Simulation summary

| compound | space group | case | functional | calculated band gap [eV] |
|---|---|---|---|---|
| AuSF | C2/m | - | HSE06+D3(BJ) | 0.00 |
| Cd2TeSSe4 | C2/m | 1 + 1 superlattice | rVV10 | 0.00 |